Computed values

r2SCAN+rVV10 gives LiSi5BO12 (P21) a lowest optical phonon frequency at Γ of 61 cm-1 and a top of the phonon spectrum at Γ with the LO–TO correction applied of 1216 cm-1.
r2SCAN+rVV10 predicts that LiCaP (P63/mmc) has a lowest optical phonon frequency at Γ of 109 cm-1 and a top of the phonon spectrum at Γ with the LO–TO correction applied of 502 cm-1.
r2SCAN+rVV10 predicts that LiBeF3 (R3c) has a lowest optical phonon frequency at Γ of 54 cm-1 and a top of the phonon spectrum at Γ with the LO–TO correction applied of 968 cm-1.
r2SCAN+rVV10 predicts that TlIO3 (R3m) has a lowest optical phonon frequency at Γ of 48 cm-1 and a top of the phonon spectrum at Γ with the LO–TO correction applied of 782 cm-1.
r2SCAN+rVV10 predicts that GaTeI (Pnnm) has a lowest optical phonon frequency at Γ of -9 cm-1 and a top of the phonon spectrum at Γ with the LO–TO correction applied of 236 cm-1.
r2SCAN+rVV10 predicts that Ba2AcN2Cl (P-3m1) has a lowest optical phonon frequency at Γ of -94 cm-1 and a top of the phonon spectrum at Γ with the LO–TO correction applied of 438 cm-1.
r2SCAN+rVV10 predicts that LiSm3SiS7 (P63) has a lowest optical phonon frequency at Γ of 55 cm-1, a top of the phonon spectrum at Γ with the LO–TO correction applied of 580 cm-1 and an average frequency ω_avg of the polar lattice vibrations of 137 cm-1.
r2SCAN+rVV10 gives Na5PS4Cl2 (Amm2) a lowest optical phonon frequency at Γ of 72 cm-1, a top of the phonon spectrum at Γ with the LO–TO correction applied of 570 cm-1 and an average frequency ω_avg of the polar lattice vibrations of 140 cm-1.
r2SCAN+rVV10 predicts that Pb5Bi2O4F8 (P-1) has a lowest optical phonon frequency at Γ of -27 cm-1 and a top of the phonon spectrum at Γ with the LO–TO correction applied of 613 cm-1.
r2SCAN+rVV10 gives MgAl2Se2S2 (R-3m) a lowest optical phonon frequency at Γ of 43 cm-1, a top of the phonon spectrum at Γ with the LO–TO correction applied of 584 cm-1 and a minimum eigenvalue of the static dielectric tensor of 5.92.
r2SCAN+D4 gives HgSCN (C2/m) a lowest optical phonon frequency at Γ of 37 cm-1 and a top of the phonon spectrum at Γ with the LO–TO correction applied of 2162 cm-1.
r2SCAN+rVV10 predicts that IrI2Cl (C2/m) has a lowest optical phonon frequency at Γ of 60 cm-1 and a top of the phonon spectrum at Γ with the LO–TO correction applied of 289 cm-1.
r2SCAN+rVV10 predicts that Tl2La2SnTe5 (Cm) has a lowest optical phonon frequency at Γ of 33 cm-1 and a maximum phonon frequency ω_max of 156 cm-1.
r2SCAN+rVV10 gives bismuthinite (Bi2S3) (Pnma) a lowest optical phonon frequency at Γ of 19 cm-1, a top of the phonon spectrum at Γ with the LO–TO correction applied of 305 cm-1 and an average frequency ω_avg of the polar lattice vibrations of 76 cm-1.
r2SCAN+rVV10 gives SnS2O6F2 (P21/c) a lowest optical phonon frequency at Γ of 26 cm-1, a top of the phonon spectrum at Γ with the LO–TO correction applied of 1357 cm-1 and a minimum eigenvalue of the static dielectric tensor of 6.44.
r2SCAN+rVV10 gives K2ThSb2 (P-3m1) a lowest optical phonon frequency at Γ of 84 cm-1, a top of the phonon spectrum at Γ with the LO–TO correction applied of 163 cm-1 and an average frequency ω_avg of the polar lattice vibrations of 97 cm-1.